Computed values

According to r2SCAN, tetragonal Hf3 Ni4 Sb4 (#121) has a theoretical band gap of 0.8 eV.